Compound & Symmetry & Case & Functional & Remark & Result \\
\hline
InAl3P2Sb2 & R3m & (11-20) surface, 10.5 Å film & PBEsol+D3 & doubtful: it includes the strain energy of another functional's geometry & γ$_{surf}$ 0.8 J/m2 \\
Ag$_{2}$TcI$_{6}$ & No. 148 & neutral Ag vacancy defect, 36 atoms/cell & optB88-vdW & - & electronic density of states near the Fermi level (within about 0.4 eV) 0.902 states/eV per atom \\
HfTiGe & No. 129 & neutral interstitial O, vs. pure elements, 24 atoms/cell & r2SCAN & - & defect formation energy -4.6 eV \\
Ca$_{2}$Ni(001) slab & No. 63 & 4.0 Å thick & r2SCAN & - & electronic density of states near the Fermi level (within about 0.2 eV) 0.700 states/eV per atom \\
Sc$_{2}$HfRu$_{3}$ & No. 164 & - & r2SCAN & - & length of lattice vector a 4.530 Å; unit cell dimension c 11.08 Å \\
NaCu$_{4}$Se$_{3}$S & No. 156 & - & PBEsol & - & formation energy per atom -0.3 eV atom⁻¹ \\
Ba$_{2}$LaCu$_{5}$S$_{6}$ & No. 12 & neutral S vacancy defect (3-fold site), vs. pure elements, 42 atoms/cell & r2SCAN & doubtful: it includes the strain energy of another functional's geometry & defect formation energy 3.1 eV \\
KLiCrO$_{4}$ & No. 82 & Ta atom occupying a Cr lattice site, site fraction 1/4 & HSE06 & - & total spin magnetic moment of the cell 1 μB \\
Hf$_{2}$SnS$_{5}$Se & No. 8 & - & r2SCAN+D3(BJ) & - & conduction-band effective mass 0.53 m_e \\
Ti$_{5}$In(10$\bar{1}$0) slab & No. 189 & 8.7 Å thick & r2SCAN+SOC & - & vacuum work function 3.1 eV \\
SrHgO$_{2}$ & - & (11$\bar{2}$0)-oriented slab, ca. 12 Å thick, outermost mercury exchanged for magnesium & PBEsol & - & ionization potential 4.4 eV \\
SnGeSeTe & No. 156 & neutral Ge-on-Te antisite defect (site 2 of 3), vs. pure elements, 48 atoms/cell & LDA & doubtful & defect formation energy 1.2 eV \\
Ti$_{3}$MoAl$_{2}$(10$\bar{1}$0) slab & No. 164 & 15.4 Å thick & r2SCAN+rVV10+SOC & - & electronic density of states near the Fermi level (within about 0.2 eV) 0.586 states/eV per atom \\
NiV$_{2}$F$_{12}$ & No. 2 & 2D sheet, layer count 2 & LDA+U & - & conduction band minimum below the vacuum level 6.8 eV \\
Hf$_{2}$TaSnS$_{8}$ & No. 156 & - & r2SCAN+D3(BJ) & - & electronic density of states near the Fermi level (within about 0.4 eV) 0.195 states/eV per atom \\
ZrMn$_{6}$GaSn$_{5}$ & No. 187 & neutral Sn self-interstitial, 39 atoms/cell & r2SCAN+rVV10 & doubtful & total spin magnetic moment of the cell 59.38 μB \\